Simulation summary

PBEsol predicts that CrIr4Ru (Amm2) has a volume of 13.5 Å³/atom.
PBEsol gives HfTiNi (Pnma) a volume of 16.1 Å³/atom.
r2SCAN gives CuAuAg7 (P312) a volume of 16.7 Å³/atom.
vdW-DF2 predicts that KNaPtAs2 (Cmcm) has a volume of 27.3 Å³/atom.
PET-OMat-S (machine-learned potential) predicts that PdCo2RhO6 (R3) has a volume of 10.3 Å³/atom.
PBEsol predicts that Ba2AuSb (Fm-3m) has a volume of 33.3 Å³/atom.
r2SCAN+rVV10 predicts that YBi3O4Se2 (Amm2) has a volume of 18.0 Å³/atom.
PBEsol gives Ga2Al2As3Bi (Cm) a volume of 24.9 Å³/atom.
r2SCAN gives BaNiGa2 (P2_1/m) a volume of 21.9 Å³/atom.
PBEsol predicts that HfPtZn (P2_1/m) has a volume of 16.7 Å³/atom.
rVV10 predicts that HfTe3 (P2_1/m) has a volume of 30.2 Å³/atom.
WC predicts that NaCdP (F-43m) has a volume of 21.4 Å³/atom.